PBEsol + non-self-consistent spin-orbit coupling on rescaled r2SCAN geometries gives a free-standing 0.46 nm diameter [110] nanowire of PtAl2 [Fm-3m] (4 atoms per repeat, as Al3Pt) a density of states at the Fermi level of 1.01 states/(eV atom).